Simulation summary

| compound | system | theory | remark | result |
|---|---|---|---|---|
| Zn at the Σ3 (112)[1-10] symmetric tilt grain boundary in fcc Ir | one solute atom per 0.72 nm² | RPBE | the same calculation in r2SCAN missed its lab check | segregation energy from a substitutional site in bulk Ir (negative if bound) (most stable site) -0.14 eV |
| Ag at the Ir(111)/β-Si₃N₄(0001) coincidence interface | solute on an Ir site, 1.0 Å from the interface, 1.60 nm²/solute, 25:3 matched surface cells, rotated 30°, Si₃N₄ strained by 3.2%/3.2% | DFT (r2SCAN) | not checked against measurements; an idealized interface, with no sites tried inside the Si3N4 | segregation energy from a substitutional site in bulk Ir (negative if bound) -1.08 eV |
| Ti at the metal/ceramic-type coincidence boundary joining Ir(111) to the Si-terminated (111) face of 3C-SiC | one solute per 0.77 nm² of interface, lattice-matched at 4:3 surface cells with a 30° twist, mismatch strain of 1.9% and 1.9% taken up by SiC | DFT (r2SCAN) | not checked against measurements; an idealized interface, with no sites tried inside the SiC | segregation energy from a substitutional site in bulk Ir (negative if bound) (most stable site) -0.19 eV |
| Mg at the Ir/SiO₂ coincidence phase boundary, (111) plane of Ir against the O-terminated (0001) plane of α-quartz SiO₂ | one solute per 0.83 nm² of interface, lattice-matched at 13:4 surface cells with a 13.9° twist, mismatch strain of -0.4% and -0.4% taken up by SiO₂ | RPBE | not checked against measurements; an idealized interface, with no sites tried inside the SiO2; the partner has distorted; a lower, rearranged form isn't counted | segregation energy from a substitutional site in bulk Ir (negative if bound) (most stable site) -2.57 eV |